DFT results

- Ni4HgSb (C2/m): r²SCAN mean distance from the Hg site to its 12 nearest neighbours 2.734 Å